Calculated properties

Compound  Symmetry  System  Method  Result
La₃Pt₃P₂  -  (001) slab, thickness: approx. 8 Å, indexing: ordered cell  DFT (PBEsol)  lattice constant a 4.162 Å; lattice constant b 10.96 Å; mean distance to the nearest neighbour 2.628 Å; height between the outermost atoms 5.632 Å
Y2Ir3PdGa4  P-4m2  -  DFT (r2SCAN)  lattice constant a 4.145 Å; lattice constant c 10.44 Å